calcium chloride (CaCl2) in I4_1/amd; HSE06 hybrid DFT; net magnetic moment μ: 0.00 μ_B/atom
intermetallic NbMnCo2 in Fm-3m; r2SCAN meta-GGA; net magnetic moment μ: 1.51 μ_B/atom